{"formula": "Hf4SnS10", "sg": "C2/m", "xc": "rev-vdW-DF2", "reciprocal of the direction-averaged inverse hole effective mass [m_0]": 0.740}
{"formula": "InAlSe3", "sg": "R3m", "case": "free-standing 2D crystal, 1 layer", "xc": "DFT (LDA)", "reciprocal of the direction-averaged inverse hole effective mass [m_0]": 0.477}
{"formula": "BaMnAs2O8", "sg": "C2/m", "xc": "MGGAC", "remark": "not the ground state; doubtful", "reciprocal of the direction-averaged inverse hole effective mass [m_0]": 3.022}
{"formula": "ZnIn2S4", "sg": "P-42m", "xc": "HLE17", "reciprocal of the direction-averaged inverse hole effective mass [m_0]": 0.620}
{"formula": "LaAuS2", "sg": "C2/m", "xc": "HSE03", "remark": "doubtful", "reciprocal of the direction-averaged inverse hole effective mass [m_0]": 0.718}
{"formula": "Na3Tl2Br5", "sg": "C2/m", "xc": "DFT-PBEsol", "reciprocal of the direction-averaged inverse hole effective mass [m_0]": 0.958, "Voigt–Reuss–Hill shear modulus [GPa]": 8.52, "VRH Young's modulus [GPa]": 22.43, "ν_VRH": 0.317, "polycrystalline P-wave velocity [km/s]": 2.564}
{"formula": "InGa3Al2P6", "sg": "C2", "xc": "r2SCAN+D3(BJ)-ATM", "reciprocal of the direction-averaged inverse hole effective mass [m_0]": 0.275}
{"formula": "InGaAl8P8Sb2", "sg": "C2", "xc": "v2-sregTM", "reciprocal of the direction-averaged inverse hole effective mass [m_0]": 0.345}
{"formula": "Cs2MgCrH6", "sg": "P-3m1", "xc": "DFT-PBEsol", "remark": "doubtful: the gap is so narrow that the bands may be inverted", "reciprocal of the direction-averaged inverse hole effective mass [m_0]": 2.532}
{"formula": "ScOCl", "sg": "Pmmn", "case": "free-standing 2D crystal, 1 layer", "xc": "HISS", "remark": "doubtful", "reciprocal of the direction-averaged inverse hole effective mass [m_0]": 1.697}
{"formula": "Al4InP2Sb3", "sg": "Imm2", "xc": "DFT (r2SCAN)", "reciprocal of the direction-averaged inverse hole effective mass [m_0]": 0.232, "enthalpy of mixing ΔH_mix from the Imm2 end members In5P2Sb3 and Al5P2Sb3 [meV atom⁻¹]": 13.26}
{"formula": "Sn4GeTe5", "sg": "I4", "xc": "DFT (r2SCAN)", "reciprocal of the direction-averaged inverse hole effective mass [m_0]": 0.115}
{"formula": "SnGe2SiS8", "sg": "P2", "xc": "LAK", "remark": "doubtful", "reciprocal of the direction-averaged inverse hole effective mass [m_0]": 1.510}
{"formula": "Sb2SeS2", "case": "free-standing 2D crystal", "xc": "DFT (LDA)", "reciprocal of the direction-averaged inverse hole effective mass [m_0]": 0.650}
{"formula": "CsKI2O6", "sg": "Pm", "xc": "SOGGA", "reciprocal of the direction-averaged inverse hole effective mass [m_0]": 0.624, "Voigt–Reuss–Hill shear modulus [GPa]": 15.57, "VRH Young's modulus [GPa]": 38.86, "maximum zone-centre phonon frequency ω_max of the modelled cell [1/cm]": 767.0, "ν_VRH": 0.248, "polycrystalline P-wave velocity [km/s]": 3.114}
{"formula": "Cs2Cu2SSe", "sg": "Amm2", "xc": "vdW-DF3-opt1", "reciprocal of the direction-averaged inverse hole effective mass [m_0]": 0.615}
{"formula": "HfMo2O8", "sg": "P-3m1", "xc": "rev-vdW-DF2", "reciprocal of the direction-averaged inverse hole effective mass [m_0]": 3.295}
{"formula": "MnC2O6", "sg": "R-3", "xc": "PBEsol+SOC", "remark": "doubtful", "reciprocal of the direction-averaged inverse hole effective mass [m_0]": 1.737}
{"formula": "Sr2P2O7", "sg": "C2/m", "xc": "HLE16", "remark": "doubtful", "reciprocal of the direction-averaged inverse hole effective mass [m_0]": 3.996}
{"formula": "ZrTeHI", "sg": "R3m", "case": "free-standing 2D crystal, 2 layers", "xc": "rVV10", "reciprocal of the direction-averaged inverse hole effective mass [m_0]": 0.808}
{"formula": "4H-AgI", "xc": "DFT (r2SCAN)", "reciprocal of the direction-averaged inverse hole effective mass [m_0]": 0.834}
{"formula": "SrSn2Se3", "sg": "Pmc21", "xc": "r2SCAN+SOC", "reciprocal of the direction-averaged inverse hole effective mass [m_0]": 0.368}
{"formula": "NaSnBr3", "sg": "Cmc21", "xc": "r2SCAN+rVV10", "remark": "doubtful", "reciprocal of the direction-averaged inverse hole effective mass [m_0]": 1.258}
{"formula": "Ba2ZnNAs", "sg": "P21/m", "xc": "DFT-PBEsol", "reciprocal of the direction-averaged inverse hole effective mass [m_0]": 0.269, "Voigt–Reuss–Hill shear modulus [GPa]": 24.37, "VRH Young's modulus [GPa]": 62.33, "ν_VRH": 0.279, "polycrystalline P-wave velocity [km/s]": 3.752, "shear sound speed (polycrystalline) [km/s]": 2.078}